r2SCAN+rVV10 run on amorphous MoO3 with a surface OH density of 4.1 per nm², a proxy for native molybdenum oxide, with the product of O-H* + MoO2Br2 → O-MoO2Br* + HBr in place, reaction MoO2Br* + H2 → (MoO2Br·H2)* (with its H-H bond parted), 1.46 nm² supercell (remark: not checked against measurements; a structure isn't fully relaxed; one patch of a glass that a learned potential made; the path was followed in a higher electronic state; the precursor's own reaction is doubtful) finished: transition-state energy relative to the adsorbed state = 1.75 eV, apparent activation energy relative to the separated reactants = 1.68 eV
HSE06-D3(BJ)//r2SCAN+rVV10 run on Si(100)-(2×1), with one NH2 and one H on each dimer, and every NH2 on the same side of the row, reaction Si-H* + MoOCl4 → Si-(MoOCl4·H)*, 1.18 nm² cell (remark: r2SCAN+rVV10 missed its lab check on barriers; an electron probably moves on adsorption) finished: transition-state energy relative to the adsorbed state = 1.10 eV
RPBE//r2SCAN+rVV10 run on bare cubic TaN(100), distorted, reaction Ru(chd)(CO)3 → RuC9H8O3* (in which its C bonds to the surface's N; Ru(chd)(CO)3 = tricarbonyl(1,3-cyclohexadiene)ruthenium), 1.54 nm² supercell (remark: r2SCAN+rVV10 missed its lab check on barriers; a structure isn't fully relaxed; its electronic state is in doubt; the ideal slab's distortion is peculiar to this cell) finished: transition-state energy relative to the adsorbed state = 0.91 eV, apparent activation energy relative to the separated reactants = 0.50 eV
optB88-vdW//r2SCAN+rVV10 run on bare Cu(111), reaction C8H20NSi* + H2 → SiMe2(nBu)(NMe2) + H* at a full inhibitor layer of butyl(dimethylamino)dimethylsilane (bound by SiMe2(nBu)(NMe2) → SiC8H20N* + ½ H2; 1.3 per nm²), 1.48 nm² cell (remark: r2SCAN+rVV10 missed its lab check on layers' densities and losses) finished: transition-state energy relative to the adsorbed state = 0.87 eV, apparent activation energy relative to the separated reactants = 0.75 eV, highest barrier measured from an on-path minimum = 0.91 eV, reaction energy from the separated reactants to the adsorbed products = -0.99 eV, net reaction energy with reactants and products at infinite separation = 0.46 eV, by-product desorption energy = 1.45 eV
optB88-vdW//r2SCAN+rVV10 run on bare (111) face of rhodium, reaction Ru(EtCp)2 → C14H17Ru* + H* (by C-H scission; Ru(EtCp)2 = bis(ethylcyclopentadienyl)ruthenium) at a full inhibitor layer of aniline (bound by aniline → C6H6N* + ½ H2; 3.0 per nm²), 0.99 nm² supercell (remark: not checked against measurements; crowded by its periodic images; its electronic state is in doubt; r2SCAN+rVV10's magnetism here may be an artefact) finished: transition-state energy relative to the adsorbed state = 1.90 eV
ωB97M-V//r2SCAN+rVV10 run on amorphous SiO2 with 4.1 OH per nm², carrying the product of O-H* + CoCp(CO)2 → O-Co(CO)2* + CpH, reaction Co(CO)2* + H2 → CoH(CO)2* + H* (with that H on an atom that held the fragment), 1.45 nm² cell (remark: not checked against measurements; a higher saddle may lie on the way; a lower path may exist; one patch of a glass that a learned potential made; other bonds change too; the precursor's own reaction is doubtful; the slab has a lower form) finished: transition-state energy relative to the adsorbed state = 0.94 eV, apparent activation energy relative to the separated reactants = 0.90 eV
rev-vdW-DF2//r2SCAN+rVV10 run on hydroxylated monoclinic ZrO2(-111), with 4.5 bridging OH per nm², carrying the product of O-H* + MoO2(acac)2 → O-MoO2(acac)* + Hacac, reaction MoO2(acac)* + H2 → MoHO2* + Hacac, 1.33 nm² cell (remark: not checked against measurements) finished: transition-state energy relative to the adsorbed state = 1.45 eV, apparent activation energy relative to the separated reactants = 1.31 eV, reaction energy from the separated reactants to the adsorbed products = 0.77 eV, net reaction energy with reactants and products at infinite separation = 1.46 eV, by-product desorption energy = 0.69 eV
r2SCAN+rVV10 run on clean TiN(100), reaction RuO4 → RuO3* + O* at a full inhibitor layer of diethyl sulfide (bound by Et2S → C2H5S* + C2H5*; 2.2 per nm²), 1.78 nm² supercell (remark: not checked against measurements; an unconfirmed saddle; its electronic state is in doubt; other bonds change too) finished: transition-state energy relative to the adsorbed state = 0.15 eV
rev-vdW-DF2//r2SCAN+rVV10 run on bare Mo(110), reaction C3H9Si* + H2 → C3H10Si + H* at a full inhibitor layer of (diethylamino)trimethylsilane (bound by SiMe3(NEt2) → C4H10N* + SiC3H9*; 1.3 per nm²), 1.54 nm² cell (remark: r2SCAN+rVV10 missed its lab check on layers' densities and losses; a barrierless path may exist; a lower path may exist; the saddle may be that of another motion) finished: transition-state energy relative to the adsorbed state = 0.70 eV, apparent activation energy relative to the separated reactants = 0.56 eV
ωB97M-V//r2SCAN+rVV10 run on OH/4H-SiC(0001) (one OH on every first-layer Si), reaction O-H* + Hf(MeCp)2Me(OMe) → O-Hf(MeCp)2(OMe)* + CH4 (Hf(MeCp)2Me(OMe) = methoxo(methyl)bis(methylcyclopentadienyl)hafnium), 0.98 nm² supercell (remark: r2SCAN+rVV10 missed its lab check on barriers; on the hexagonally stacked one of this polytype's two terraces; the saddle may be that of another motion) finished: transition-state energy relative to the adsorbed state = 1.31 eV, apparent activation energy relative to the separated reactants = 0.38 eV
rev-vdW-DF2//r2SCAN+rVV10 run on a-HfO2 with a surface OH coverage of 6.7 per nm², reaction O-H* + Hf(OiPr)4 → O-Hf(OiPr)3* + iPrOH (Hf(OiPr)4 = tetraisopropoxohafnium) at a full inhibitor layer of aniline (bound by aniline + OH* → C6H6N* + H2O; 4.2 per nm²), 1.19 nm² supercell (remark: not checked against measurements; a surface atom is drawn up, over an unknown barrier; an unconfirmed saddle; crowded by its periodic images; one patch of a glass that a learned potential made) finished: transition-state energy relative to the adsorbed state = 1.64 eV
HSE06-D3(BJ)//r2SCAN+rVV10 run on a-Ta2O5 with a surface OH coverage of 4.7 per nm², reaction C2H5O* + H2 → EtOH + H* at a full inhibitor layer of ethanol (bound by EtOH + OH* → C2H5O* + H2O; 4.7 per nm²), 1.27 nm² supercell (remark: r2SCAN+rVV10 missed its lab check on layers' densities and losses; a higher saddle may lie on the way; an unconfirmed saddle; one patch of a glass that a learned potential made; the slab has a lower form) finished: transition-state energy relative to the adsorbed state = 1.22 eV, apparent activation energy relative to the separated reactants = 1.11 eV
r2SCAN+rVV10 run on bare (0001) face of ruthenium, reaction C2H5S* → C2H4 + SH* at a full inhibitor layer of diethyl sulfide (bound by Et2S → C2H5S* + C2H5*; 2.5 per nm²), 1.57 nm² supercell (remark: this method missed its lab check on layers' densities and losses; the reference surface relaxed to a lower form) finished: barrier height = 1.57 eV, reaction energy before product desorption = 1.29 eV, E_rxn, separated final state = 1.59 eV, by-product desorption energy = 0.30 eV
RPBE//r2SCAN+rVV10 run on clean (010) surface of orthorhombic NiSi (Pnma, b < a and b < c), reaction RuCp2 → Ru(C5H5)* + C5H5* (RuCp2 = bis(cyclopentadienyl)ruthenium), 1.13 nm² supercell (remark: r2SCAN+rVV10 missed its lab check on barriers; a higher saddle may lie on the way; a structure isn't fully relaxed; crowded by its periodic images; the adsorbed molecule has a nearly broken bond; the path was followed in a higher electronic state; the slab has a lower form) finished: transition-state energy relative to the adsorbed state = 1.52 eV
RPBE//r2SCAN+rVV10 run on model ruthenium native oxide, disordered RuO2 on Ru(0001), OH density 3.8 per nm², reaction hexyne → C6H10* (in which its C bonds to the surface's O; hexyne = 3-hexyne), 1.57 nm² supercell (remark: r2SCAN+rVV10 missed its lab check on barriers; its electronic state is in doubt; one patch of a glass that a learned potential made) finished: transition-state energy relative to the adsorbed state = 0.13 eV, apparent activation energy relative to the separated reactants = 0.82 eV
r2SCAN+rVV10 run on β-Si3N4(0001) surface terminated with 6.0 Si-H and 6.0 NH groups per nm², reaction Si-H* + Ru(EtCp)2 → Si-Ru(EtCp)* + EtCpH (Ru(EtCp)2 = bis(ethylcyclopentadienyl)ruthenium), 1.50 nm² supercell (remark: this method missed its lab check on barriers) finished: transition-state energy relative to the adsorbed state = 2.69 eV, apparent activation energy relative to the separated reactants = 1.94 eV